{"formula": "tricobalt tetraselenide (Co3Se4)", "sg": "I41/amd", "case": "Sb_Se, site fraction 1/16", "xc": "r2SCAN+SOC", "remark": "doubtful: it includes the strain energy of another functional's geometry", "substitution energy E_sub [eV]": 1.0}
{"formula": "YIr3", "sg": "C2/m", "case": "(100) surface plane, 4.3 Å thick", "xc": "r2SCAN+rVV10", "work function φ [eV]": 4.4}